We ran r²SCAN+rVV10 on the reaction As-Se + HCl → As-Cl + H-Se of one molecule with one As-Se bond in vitreous As2Se3 (in the final state of the reaction at As in 3-fold Se coordination, cleaving a typical 2.41 Å bond to Se that linked 2 As at an angle of 93°) (remark: a learned potential made the glass) and found that its Bader atomic charge Q of the attacked arsenic centre is 0.68 e, its AIM charge on the departing selenium atom is -0.06 e, its q_Bader(Cl of the molecule) is -0.52 e and its Bader charge on the transferred H atom is -0.06 e.